Calculated properties

AlCuNiZr (F-43m) by PET-OMat-S (machine-learned potential) (remark: without LO-TO splitting) => highest optical phonon frequency at Γ 268 cm-1